DFT results

At the HSE06 level, the (110) surface plane of Sn4GeTe5 (I4, No. 79) (13.9 Å thick) shows a mean nearest-neighbour (NN) spacing of 2.912 Å, a vertical distance between the film's topmost and bottommost nuclei of 12.36 Å and a shortest nearest-neighbor distance of 2.790 Å. At the r2SCAN level, the (101) surface plane of Ni2AuSn (I4/mmm, No. 139) (8.8 Å thick) shows a mean nearest-neighbour (NN) spacing of 2.607 Å, a vertical distance between the film's topmost and bottommost nuclei of 7.077 Å and a shortest nearest-neighbor distance of 2.552 Å.